Computed values

- bare Al(111) slab, N atom (bonded to 3 Al of the surface) of reacted NO (split into N (on Al) and O (on Al)), θ = 0.91 nm⁻²: RPBE ΔSCF on r²SCAN+rVV10 geometries (remark: its lab check passed, but had no case like this; other products may be lower) N 1s core-level binding energy relative to EF (calibrated against one experimental peak) 395.60 eV
- clean InN(10-10), reaction Ga(C2H5)3(g) → Ga(C2H5)2* + C2H5* (dissociative adsorption; Ga(C2H5)2 goes to the N atom and C2H5 to the In atom) at two bonded surface atoms (bare In and bare N), 1.61 nm² cell: rev-vdW-DF2//r²SCAN+rVV10 (remark: not checked against measurements) ΔE_ads before reaction (negative if bound) -1.78 eV, ΔE_rxn from the separated reactants to the product -2.51 eV
- amorphous Ga-Zn oxide (Ga:Zn = 1:5), O atom (bonded to 1 Ga and 3 Zn at 1.85 to 2.22 Å), defect-free, quenched sample 3: r²SCAN with semicore states (remark: such values missed their lab check; a learned potential made the glass) ¹⁷O quadrupole coupling C_Q (eQV_zz/h) 2.67 MHz
- θ-Al2O3, N–N defect pair (N_O–N_O), charge +2, at a 3-fold site of O, Ci symmetry, atom: the other of the defect's two N, with 1 N and 2 Al as neighbours: r²SCAN ωE (stiffest axis, all other atoms clamped) 1095 1/cm, single-atom vibrational frequency along the axis of intermediate stiffness with all other atoms frozen 644 1/cm, Einstein wavenumber along the softest principal axis (all other atoms fixed) 442 1/cm
- diamond cubic Si in Fd-3m, Au on Si's site next to interstitial vanadium (V, which isn't a vacancy), charge +2, spin 1, about C2v symmetry, nucleus: Si with 4 Si at 2.34 to 2.35 Å, 4.8 Å from the atom with the most spin, mean of 2 alike: r²SCAN on HSE06 geometries (remark: the isotropic part lacks core polarization) A_iso(²⁹Si) -13.3 MHz, A_dip(²⁹Si) (A∥ = A_iso + 2A_dip) -1.43 MHz
- amorphous gallium-zinc oxide (1:1 Ga:Zn), Ga atom (bonded to 5 O; 3.70 Å from the defect) at interstitial H (charge +1; as a hydroxyl; nearest metals Zn at 2.3 Å, Zn at 2.4 Å, Zn at 2.4 Å, Zn at 2.6 Å and Ga at 3.6 Å): r²SCAN (remark: not checked against measurements; a learned potential made the glass; without the cell's charged background, about 0.2 eV higher per unit of positive charge; with the core hole its sign may differ) initial-state Ga 1s core-level binding energy shift relative to the Ga average in the defect-free film -0.07 eV, initial-state Ga 1s core-level shift (CLS) from the same atom's binding energy in the pristine structure -0.09 eV
- gas-phase protolysis Ti(CH3)2Cp2 + N2H4 → Ti(NH2NH)(CH3)Cp2 + CH4: transition-state theory with Eckart tunneling on ωB97M-V//ωB97X-D3(BJ) (remark: this method missed its lab check on rates) common logarithm of the high-pressure limiting rate coefficient in cm³ molecule⁻¹ s⁻¹ at 100 °C -30.3, common logarithm of the high-pressure limiting rate coefficient in cm³ molecule⁻¹ s⁻¹ at 200 °C -27.3, common logarithm of the high-pressure limiting rate coefficient in cm³ molecule⁻¹ s⁻¹ at 300 °C -25.2, common logarithm of the high-pressure limiting rate coefficient in cm³ molecule⁻¹ s⁻¹ at 400 °C -23.6
- hydroxylated rutile SnO2(110), with 4.7 terminal OH and 4.7 bridging OH per nm², reaction OH* + H2S → SH* + H2O (surface group's replacement), 1.29 nm² cell: HSE06-D3(BJ)//r²SCAN+rVV10 (remark: not checked against measurements; sensitive to the slab's thickness) forward reaction barrier from the adsorbed state 1.17 eV, TS energy vs. separated reactants 0.75 eV, barrier for the back reaction of the adsorbed products 1.38 eV
- lithium- and titanium-codoped wurtzite GaN, with 2.08% and 4.17% of cation sites occupied, respectively, no applied stress, one quasirandom Ga45Ti2LiN48 supercell, lowest-energy route found for polarity inversion of 48 f.u., path unconstrained: r²SCAN+rVV10 volume per cation at the transition state 23.23 Å³, ratio of lattice constants c/a at the transition state 1.640, calculated band gap (at the transition state) 2.03 eV
- tetragonal P42/nmc ZrO2 with Al and V substituting 3.12% and 3.12% of the cations, respectively, fully relaxed, single Zr30AlVO64 SQS: DFT-LDA (remark: the same calculation in r2SCAN+rVV10 missed its lab check) average clamped static dielectric constant 37.4, lowest principal static dielectric constant at constant strain 23.4, median principal value of the static relative permittivity tensor, constant strain 41.1, largest principal static dielectric constant at fixed strain 47.6
- MgO in Fm-3m, Tc replacing Mg, charge +3, spin 1, about D4h symmetry, nucleus: Tc with 6 O at 1.93 to 2.01 Å, part of the defect and with the most spin: PBEsol on HSE06 geometries (remark: not checked against measurements) ⁹⁹Tc nuclear quadrupole coupling constant (NQCC), eQV_zz/h 30.3 MHz
- product complex for the gas-phase ligand-exchange reaction Ti(CH3)2Cl2 + Al(CH3)3 → Ti(CH3)3Cl + Al(CH3)2Cl, in the singlet electronic state: ωB97X-D3(BJ) distance between the Al and Cl atoms that become bonded in the reaction 2.26 angstrom, Mayer bond order for the aluminum–chlorine bond established in the course of the reaction 0.65
- amorphous In-Ga-Zn-O (In:Ga:Zn = 1:2:1), Ga atom (bonded to 4 O; 3.48 Å from the defect) at interstitial H (charge -1; as H on metal; nearest metals Ga at 1.6 Å, In at 2.1 Å, Zn at 2.9 Å, Zn at 3.4 Å and Zn at 3.4 Å): r²SCAN (remark: such values missed their lab check; a learned potential made the glass; usually not the lowest form at this charge; includes a lasting rearrangement of the glass; the sign means little, as η is near 1) C_Q(⁷¹Ga) 17.9 MHz, η (EFG) 0.92
- C₃≡Si• centre near the nitrided SiO2/4H-SiC interfaces on the polar faces, 0.7 Å into the 4H-SiC from interface 1, the Si face, (0001), of 4H-SiC against nitrided SiO2, total charge 0, reaction: Si• + NH3 → Si-NH2 + H: HISS (remark: one path at one site in one model; the bonds that change differ from those named; not checked against measurements) transition-state energy relative to the isolated neutral dangling bond and gas-phase NH3 1.08 eV, energy of the final state with respect to the neutral dangling bond plus free NH3 0.59 eV
- near-interface Ga dangling bond (3 × N back bonds) with SH added, Si3N4 on polar GaN faces, d = 0.6 Å into GaN, interface 1: Ga-polar GaN(0001)/Si3N4: HSE (remark: one site in one model; the site was built around H, so may be tight; a lower structure may be missing; not checked against measurements) binding energy of SH at the defect relative to a free SH radical (positive if bound), same charge 0 before and after 1.33 eV, SH binding energy vs. the free radical, positive when bound, EF at GaN mid-gap 0.37 eV, binding energy of SH (positive for bound) referenced to the free SH radical, EF at the conduction-band minimum of GaN 1.23 eV
- amorphous In-Ga-Zn-O (In:Ga:Zn = 5:1:6), O atom (bonded to 3 In and 1 Zn; 3.45 Å from the defect) at interstitial H (charge +1; as a hydroxyl; nearest metals In at 2.6 Å, Zn at 2.7 Å, In at 2.8 Å, In at 2.8 Å and Ga at 2.9 Å): r²SCAN (remark: such values missed their lab check; a learned potential made the glass) ¹⁷O quadrupole coupling C_Q (eQV_zz/h) 1.70 MHz, η (EFG) 0.88